Simulation summary

Cl3 Ga1 V1 (Cmcm); r²SCAN+U+rVV10; volume 25 Å³/atom
V2O3F (Pc); PBE+U; density 4.39 g/cm³; vs expt.: V2O3F (rutile, P42/mnm): density 4.57 g/cm³ (X-ray density, X-ray cell)